At the GW (G0W0 from PBEsol) level, RbHg₂InTe₄ (I222, #23) shows a computed band gap E_g of 2.12 eV.
At the HSE06+D3 level, orthophosphoric acid (Cm, #8) shows a computed band gap E_g of 7.82 eV.
At the MS0 level, Zr₂GaB (R3̄m, #166) shows a computed band gap E_g of 0.00 eV.
At the DFT (PBEsol) level, Ba₅Ga₅Al (P6̄m2, #187) shows a computed band gap E_g of 0.00 eV.
According to HSE06+D3, Bi₂Sb₂STe₅ (P2/m, #10) (+0.5% biaxial strain in the (001) plane) has a computed band gap E_g of 0.44 eV.
At the HSE06 hybrid DFT level, CdSnSb₂ (Amm2, #38) shows a computed band gap E_g of 0.00 eV.
At the DFT-LDA level, Cs₂GeCl₅Br (I4mm, #107) shows a computed band gap E_g of 1.87 eV.
According to DFT (PBEsol), Ba3CaSn2O8 (P-3m1) has a computed band gap E_g of 2.89 eV.
According to SOGGA, Mn₃B (I4̄2m, #121) has a computed band gap E_g of 0.00 eV.
At the PBEsol+DMFT level, Cu₂Co₂In₃Sn (Pmm2, #25) (on the lattice of Cu2Au2In3Sn) shows a computed band gap E_g of 0.00 eV.
According to HISS, Pb₄SnSTe₄ (I4mm, #107) has a computed band gap E_g of 0.61 eV.
According to PBEsol0, KLuO₂ (P6₃/mmc, #194) has a computed band gap E_g of 5.92 eV.